Computed values

TiTa5Nb6 in Immm, No. 71
functional: r2SCAN
first-neighbor distance r(Ta–Nb): 2.84 Å
first-neighbor distance r(Ti–Nb): 2.87 Å